Computed values

We ran optB88-vdW//rev-vdW-DF2 on Si(CH3)2(ads) → SiCH3(ads) + CH3(ads) on Pt(111) (remark: not checked against measurements) and found that its energy of reaction with all species adsorbed separately is -0.41 eV.
We ran ωB97M-V//ωB97X-D3(BJ) on gaseous MoCl4(thf)2 (name: tetrachlorobis(tetrahydrofuran)molybdenum) (remark: not checked against measurements; far from the other functionals) and found that its first vertical ionization energy is 7.79 eV and its adiabatic ionization energy is 7.63 eV.